Within r²SCAN+rVV10, Pb3MgO (Pm-3m) (remark: doubtful) is found to have a DOS near EF (about ±0.2 eV) of 0.357 states/eV per atom.
Within r²SCAN, tetragonal HgSeSnTe (#119) is found to have a DOS near EF (about ±0.2 eV) of 0.271 states/eV per atom.
Ni5GaP (P4/mmm) was studied in GGA-PBEsol, where its DOS near EF (about ±0.2 eV) equals 0.186 states/eV per atom, its polycrystalline shear modulus in the Voigt-Reuss-Hill approximation equals 99.60 GPa, its polycrystalline Young's modulus (Hill) equals 258.3 GPa, its second-order elastic constant C11 equals 318.2 GPa, its second-order elastic constant C12 equals 163.6 GPa and its second-order elastic constant C13 equals 154.4 GPa.
Within vdW-DF-C09, monoclinic O2SrTa (#12) is found to have a DOS near EF (about ±0.2 eV) of 0.488 states/eV per atom and a Fermi velocity averaged over the Fermi surface of 4.756 10⁵ m/s.
CdMgSTe (I-4m2) was studied in HSE (remark: doubtful: the average over energy may be far from the value at the Fermi level itself, and can even change the other way), where its DOS near EF (about ±0.2 eV) equals 0.026 states/eV per atom.
Within DFT-LDA, La2FeScSe6 (Fm-3m) (at 1 GPa) is found to have a DOS near EF (about ±0.2 eV) of 0.574 states/eV per atom, a spin polarisation of the electronic states near the Fermi level of -81.47 % and a maximum site-projected spin moment of 0.846 Bohr magnetons.
Within LAK, cubic Ga3Y (#221) is found to have a DOS near EF (about ±0.2 eV) of 0.387 states/eV per atom and a Fermi velocity averaged over the Fermi surface of 7.776 10⁵ m/s.
Within rVV10, monoclinic Mo2S3Se3Ta (#8) is found to have a DOS near EF (about ±0.2 eV) of 0.342 states/eV per atom.
Within r²SCAN+rVV10, IrPt4Al5 (P4/mmm) is found to have a DOS near EF (about ±0.2 eV) of 0.353 states/eV per atom.
Within vdW-DF, Nb3Al2Mo4 (P-3m1) is found to have a DOS near EF (about ±0.2 eV) of 0.652 states/eV per atom.
Within HSE, rhombohedral NbS2Se2Sn (#160) (under an applied pressure of 3 GPa) is found to have a DOS near EF (about ±0.2 eV) of 0.424 states/eV per atom.
Within r²SCAN+SOC, hexagonal HfO (#189) is found to have a DOS near EF (about ±0.2 eV) of 0.025 states/eV per atom.
Within GGA-PBEsol, tetragonal RuTi4 (#87) is found to have a DOS near EF (about ±0.2 eV) of 1.323 states/eV per atom.
TiSi2-type Ge2Ti (under uniaxial strain of +2% in the [100] direction) was studied in HISS+SOC, where its DOS near EF (about ±0.2 eV) equals 0.249 states/eV per atom, its strain energy Es equals 4.116 meV/atom and its σ (uniaxial, tension positive) equals 4.278 GPa.
Within GGA-PBEsol, tetragonal Li8Pb (#139) (using the Li8Ge cell parameters) is found to have a DOS near EF (about ±0.2 eV) of 0.380 states/eV per atom, a second-order elastic constant C11 of 49.59 GPa, a second-order elastic constant C12 of 4.15 GPa, a second-order elastic constant C13 of 19.81 GPa, a second-order elastic constant C33 of 47.35 GPa and a second-order elastic constant C44 of 15.92 GPa.
rhombohedral AgCo3NbTa (#160) was studied in DFT-LDA (remark: doubtful: the average over energy may be far from the value at the Fermi level itself, and can even change the other way), where its DOS near EF (about ±0.2 eV) equals 1.244 states/eV per atom.
Within GGA-PBEsol, tetragonal Co4MoTi5 (#123) (ε_biax = +2.25% in the (001) plane, all other strains zero) is found to have a DOS near EF (about ±0.2 eV) of 1.043 states/eV per atom, a strain energy Es of 16.18 meV/atom and a mean in-plane stress σ∥ (positive = tensile) of 9.044 GPa.
FeI4 (I-42m) was studied in r²SCAN, where its DOS near EF (about ±0.2 eV) equals 0.814 states/eV per atom, its spin polarisation of the electronic states near the Fermi level equals 78.15 % and its maximum site-projected spin moment equals 3.552 Bohr magnetons.
Within MS2, hexagonal Co3Pd (#194) (ferromagnetic configuration) is found to have a DOS near EF (about ±0.2 eV) of 0.702 states/eV per atom, a spin polarisation of the electronic states near the Fermi level of -59.44 % and a maximum site-projected spin moment of 1.969 Bohr magnetons.
tetragonal AlGePt5 (#123) (using the Pt5InGe cell parameters) was studied in r²SCAN-L, where its DOS near EF (about ±0.2 eV) equals 0.501 states/eV per atom.
tetragonal Cu7Fe (#139) (using the FePd7 cell parameters) was studied in HSEsol, where its DOS near EF (about ±0.2 eV) equals 0.221 states/eV per atom, its spin polarisation of the electronic states near the Fermi level equals 3.42 % and its maximum site-projected spin moment equals 3.626 Bohr magnetons.
Within r²SCAN, Ti3Co4Al (P4/mmm) is found to have a DOS near EF (about ±0.2 eV) of 0.383 states/eV per atom, a spin polarisation of the electronic states near the Fermi level of 85.99 % and a maximum site-projected spin moment of 1.185 Bohr magnetons.
tetragonal InRu4Zr5 (#123) (under uniaxial strain of -2.4% in the [100] direction) was studied in mBEEF (remark: doubtful), where its DOS near EF (about ±0.2 eV) equals 0.434 states/eV per atom and its strain energy Es equals 8.947 meV/atom.
cubic Fe3Zn (#225) was studied in PBEsol+SOC, where its DOS near EF (about ±0.2 eV) equals 1.014 states/eV per atom, its maximum site-projected spin moment equals 2.280 Bohr magnetons and its magnitude of the largest atomic orbital magnetic moment equals 0.072 Bohr magnetons.
Within TASK, MAX-phase GaNTi2 (under uniaxial strain of +2.25% in the [0001] direction) is found to have a DOS near EF (about ±0.2 eV) of 0.372 states/eV per atom.
Within GGA-PBEsol, HfAl3C2N2 (C2/m) (on the lattice of HfMo3C2N2) is found to have a DOS near EF (about ±0.2 eV) of 0.260 states/eV per atom.
Within PBEsol+SOC, tetragonal Fe2NiW (#123) is found to have a DOS near EF (about ±0.2 eV) of 0.872 states/eV per atom, a maximum site-projected spin moment of 0.999 Bohr magnetons and a magnitude of the largest atomic orbital magnetic moment of 0.036 Bohr magnetons.
ScPt2Ge (Cmcm) was studied in mBEEF, where its DOS near EF (about ±0.2 eV) equals 0.266 states/eV per atom.
Within r²SCAN+SOC, tetragonal Cd3FeIr4 (#123) is found to have a DOS near EF (about ±0.2 eV) of 0.672 states/eV per atom, a maximum site-projected spin moment of 3.408 Bohr magnetons and a magnitude of the largest atomic orbital magnetic moment of 0.101 Bohr magnetons.
Within vdW-DF3-opt2, tetragonal Au5Mg2P2 (#123) is found to have a DOS near EF (about ±0.2 eV) of 0.276 states/eV per atom.
trigonal C2CrN2Nb3 (#156) was studied in MS-B86bl, where its DOS near EF (about ±0.2 eV) equals 0.415 states/eV per atom, its spin polarisation of the electronic states near the Fermi level equals 12.68 % and its maximum site-projected spin moment equals 2.296 Bohr magnetons.
Within r²SCAN, Ta3CrAl2C2 (P3m1) (+2% biaxial strain in the (0001) plane) is found to have a DOS near EF (about ±0.2 eV) of 0.381 states/eV per atom, a strain energy Es of 12.10 meV/atom and a mean in-plane stress σ∥ (positive = tensile) of 6.814 GPa.